Computed values

crystal; symmetry; case; theory; result
Ag2In2Te3S; C2; -; HSE06; calculated band gap 1.06 eV
ordered CdSb0.5As0.5; Pca21; temperature: 600, carriers: electrons, doping: 19; r2SCAN; "share of polar phonons in the pure crystal's scattering of electrons at 600 K 89 %; rate at which polar phonons scatter electrons in the pure crystal at 600 K 52.0 per ps; conductivity with 10¹⁹ electrons per cm³ at 600 K by AMSET 195 S/cm; electrons' deformation potential 3.0 eV; electronic permittivity, as AMSET was given it 19.4"
Ta9W; R-3m; -; r2SCAN; "density 16.92 g/cm³; energy above competing phases 13 meV/atom; cohesive energy 7.98 eV/atom; states at Fermi level 1.11 per eV per atom"
Th3P4-type Ti3N4; I-43d; temperature: 300, carriers: electrons, doping: 19; r2SCAN; "ratio of the best axis's peak power factor with electrons at 300 K by AMSET to the worst axis's at that doping 1.0; peak figure of merit with electrons at 300 K for an assumed lattice 0.64; electrons' deformation potential 1.8 eV; electronic permittivity, as AMSET was given it 17.2; static permittivity, as AMSET was given it 77.3"
Ba9 Cd4 Sb8 Te1; Pbam; -; r²SCANh; calculated band gap 0.69 eV
CuNbMoTe4; Pbcm; -; HSE06; net moment 0.00 μB per atom
alpha-Bi2O2(SeO3); -; -; DD-r²SCANH with spin-orbit coupling; excess of the least direct gap over the band gap by DD-r2SCANH 0.07 eV
ZnSb2O6; P42/mnm; -; r2SCAN; "shear modulus 96 GPa; Young's modulus 249 GPa"